Computed values

## Al3Co5Ge2 (space group R-3m)
r²SCAN results
modulus of rigidity: 96 GPa
Young's modulus: 247 GPa

## Cu2SiO3 (space group P6_3/m)
r²SCAN results
ΔHf: -1.6 eV per atom

## B2 GaNi(111), no spin
r²SCAN results
surface energy σ: 1.4 J/m2

## Sr3As2S6 (space group C2/c)
r²SCAN results
electron DOS mass: 0.83 m₀
m*_DOS,h: 0.88 m₀
closest approach in energy of the next band to the lowest conduction band in the vicinity of the CBM: 0.12 eV
electron effective mass in the lightest direction: 0.49 m₀
heaviest principal electron mass: 1.34 m₀
energy separation between the CBM and the opposite-spin conduction band edge: 0.00 eV